{"compound": "SiB3", "space_group": "P2/m", "method": "r2SCAN", "net magnetization [μB/atom]": 0.00}
{"compound": "cubic PaTc3C", "space_group": "Pm-3m, No. 221", "method": "r2SCAN", "net magnetization [μB/atom]": 0.00}
{"compound": "Zr2Ir5AlB2", "space_group": "P4/mbm", "method": "r2SCAN", "net magnetization [μB/atom]": 0.00}
{"compound": "BaNiC2", "space_group": "P-6m2", "method": "r2SCAN+rVV10", "net magnetization [μB/atom]": 0.00}
{"compound": "LiMn2F5", "space_group": "P-1", "method": "PBE", "net magnetization [μB/atom]": 0.00}
{"compound": "triclinic Mn2Cr5O12", "space_group": "P-1, No. 2", "method": "r2SCAN+U", "remark": "the magnetic order is undecided", "net magnetization [μB/atom]": 0.89}
{"compound": "orthorhombic Ba2In", "space_group": "Pnma, No. 62", "method": "r2SCAN", "remark": "the magnetic order is undecided", "net magnetization [μB/atom]": 0.17}
{"compound": "trigonal NaAu3Se2", "space_group": "P-3m1, No. 164", "method": "HSE06", "net magnetization [μB/atom]": 0.00}
{"compound": "triclinic BiB2O4Br", "space_group": "P-1, No. 2", "method": "r2SCAN", "net magnetization [μB/atom]": 0.00}
{"compound": "monoclinic AgTcCl6", "space_group": "Pc, No. 7", "method": "r2SCAN+rVV10", "net magnetization [μB/atom]": 0.00}
{"compound": "tetragonal Bi2InO6", "space_group": "P42/mnm, No. 136", "method": "r2SCAN", "net magnetization [μB/atom]": 0.00}
{"compound": "hexagonal NiMnO3", "space_group": "P6322, No. 182", "experiment": "NiMnO3 (R-3): saturation moment per atom = 0.152 μB (0 K)", "method": "r2SCAN", "net magnetization [μB/atom]": 0.20}
{"compound": "rhombohedral Na3Cr3TiO8", "space_group": "R-3m, No. 166", "method": "r2SCAN+U", "net magnetization [μB/atom]": 0.00}
{"compound": "orthorhombic Li2FeO3", "space_group": "Fdd2, No. 43", "method": "r2SCAN", "net magnetization [μB/atom]": 0.17}
{"compound": "tetragonal Co2Pt2Zn", "space_group": "I4/mmm, No. 139", "method": "r2SCAN", "net magnetization [μB/atom]": 0.00}
{"compound": "trigonal VF2", "space_group": "P-31m, No. 162", "method": "r2SCAN+U", "remark": "the magnetic order is undecided", "net magnetization [μB/atom]": 0.33}